Calculated properties

[r2SCAN+rVV10] YF3 (111) [Pnma] on As2Te3 (001) [C2/m]: work of separation per unit area = 0.364 J/m², shortest distance across the interface = 2.83 Å, interface dipole = 0.410 eV
[r2SCAN+rVV10] MoO2 (10-1) [P21/c] on HfO2 (210) [Pca21] (remark: this method failed a lab check: work of separation): work of separation per unit area = 2.21 J/m²
[r2SCAN+rVV10] CuAlTe2 (110) [I-42d] on Ca2Si (011) [Pnma]: work of separation per unit area = 1.24 J/m², shortest distance across the interface = 2.27 Å, interface dipole = 2.35 eV
[r2SCAN+rVV10] Pm-3n V3Si(100) on Fm-3m TaN(100), fit 2: work of separation per unit area = 3.24 J/m², shortest distance across the interface = 2.08 Å, work function of V3Si minus that of TaN = 1.33 eV
[r2SCAN+rVV10] CoSi (110) [P213] on C (110) [Fd-3m]: shortest distance across the interface = 1.87 Å
[r2SCAN+rVV10 with HSE06 band edges] SrS2 (001) [I4/mcm] on top of BaSnO3 (110) [Pm-3m], fit 4: VBO (SrS2 − BaSnO3) = 2.87 eV, CBO (SrS2 − BaSnO3) = 2.66 eV
[r2SCAN+rVV10] MnNi5 (space group Cmmm): work of adhesion to Al(001) (r2SCAN+rVV10) = 3.87 J/m², Al(001) interface energy σ_int from r2SCAN+rVV10 = -0.16 J/m², W_ad/W_coh with Al(001) (r²SCAN+rVV10) = 1.579
[r2SCAN] Ruddlesden-Popper ZrBa2O4 (space group I4/mmm, tetragonal): modulus of rigidity = 59 GPa, Young's modulus E = 152 GPa
[r2SCAN+rVV10] Ho2O2Se (0001) [P-3m1] on MoSe2 (0001) [P63/mmc], fit 2: work of separation per unit area = 0.371 J/m², shortest distance across the interface = 3.08 Å, interface dipole = 0.0767 eV
[r2SCAN+rVV10] Mg2SiO4 (100) [Pnma] on RbO (011) [Immm]: work of separation per unit area = 1.04 J/m², shortest distance across the interface = 2.03 Å, interface dipole = 1.83 eV
[r2SCAN+rVV10] TiN (100) [Fm-3m] on HfSe3 (001) [P21/m] (remark: this method failed a lab check: work of separation): work of separation per unit area = 1.04 J/m²
[r2SCAN+rVV10] Pt3Sn (111)–1L MoS2 interface: unrelaxed work of separation W_sep = 1.03 J/m², out-of-plane spacing between the 2D layer and the electrode = 2.53 Å, work function Φ of the contact = 5.26 eV, vacuum-level shift ΔE_vac upon sheet adsorption = -0.385 eV
[r2SCAN with HSE06 band edges] Er/BAs (001) contact (remark: this method failed a lab check: a barrier's change between two contacts on one III–V crystal; this method failed a lab check: a barrier's change between two nitrides or other such compounds on Si or Ge; 4f levels left out): n-type barrier height = 1.05 eV, p-type barrier height = 0.707 eV
[r2SCAN+rVV10 with HSE06 band edges] P42/nmc ZrO2(001) on R-3m RbDyO2(0001) (remark: 4f levels left out): VBO (ZrO2 − RbDyO2) = -4.65 eV, CBO (ZrO2 − RbDyO2) = -3.99 eV
[r2SCAN+rVV10] orthorhombic Ta3HfSi2 (space group Fmm2, orthorhombic): adhesion energy per unit area on MgO(001) at the r²SCAN+rVV10 level = 1.36 J/m²
[r2SCAN+rVV10 with HSE06 band edges] CuInTe2 (103) [I-42d] on top of CrN (100) [Fm-3m]: VBO (CuInTe2 − CrN) = 0.768 eV, CBO (CuInTe2 − CrN) = -0.0191 eV
[HSE06 + SOC] junction between CdTe and InAs1−xSbx (x = 0.875), (110) orientation, at the in-plane lattice constant of InSb (remark: a layer has next to no gap; this method failed a lab check: barrier for electrons): CBO (InAs0.125Sb0.875 − CdTe) = -0.699 eV
[r2SCAN+rVV10] TaO2 (110) [P42/mnm] on BaTe2 (100) [I4/mcm]: shortest distance across the interface = 2.65 Å, interface dipole = -0.171 eV
[r2SCAN+rVV10] orthorhombic Ti2ScN2 (space group Immm, orthorhombic): work of adhesion to Cu(111) (r2SCAN+rVV10) = 2.41 J/m², Cu(111) interface energy σ_int from r2SCAN+rVV10 = 1.27 J/m², W_ad/W_coh with Cu(111) (r²SCAN+rVV10) = 0.65
[r2SCAN+rVV10] Sc2Ge (space group Pnma): work of adhesion to Mg(0001) (r2SCAN+rVV10) = 1.69 J/m²
[r2SCAN+rVV10] W2C (101) (ζ-Fe2N structure)/Ca (001) interface: interface separation energy = 2.33 J/m², adhesion energy W_ad (capped at twice the metal's surface energy) = 1.10 J/m², Young contact angle θ_Y = 0 °, vertical distance across the interface = 1.91 Å
[r2SCAN] trigonal lead metaantimonate (space group P-31m, trigonal): modulus of rigidity = 48 GPa, Young's modulus E = 124 GPa
[r2SCAN] rhombohedral TaTiC2 (space group R-3m, rhombohedral): magnetization M = 0.0 μB/atom
[r2SCAN+rVV10 with HSE06 band edges] Fm-3m SrS(100) on I41/amd GdVO4(110) (remark: 4f levels left out): VBO (SrS − GdVO4) = 2.58 eV, CBO (SrS − GdVO4) = 1.54 eV